First-principles data

With r2SCAN+rVV10, we obtain for Cs2B12Br12 (space group R-3) a mean electron effective mass of 0.86 electron masses. With r2SCAN+U, we obtain for BaCrF5 (space group P212121) a mean electron effective mass of 35.00 electron masses.